First-principles data

One NH3 molecule in SiO₂ in the amorphous state (transition-state structure in the ring of 12 Si and 12 O forming one cell's limiting constriction, whose centre lies 2.2 Å from the nearest atom of the undistorted network, shortest contact 2.10 Å from guest H to host O) was studied in r2SCAN+rVV10 (remark: a learned potential made the glass; a lower path may be missing), where its 7th highest guest harmonic frequency in the frozen-host approximation equals 460 cm⁻¹, its 8th highest guest harmonic frequency in the frozen-host approximation equals 330 cm⁻¹, its 9th highest guest harmonic frequency in the frozen-host approximation equals 280 cm⁻¹, its 10th highest guest harmonic frequency in the frozen-host approximation equals 240 cm⁻¹ and its 11th highest guest harmonic frequency in the frozen-host approximation equals 170 cm⁻¹.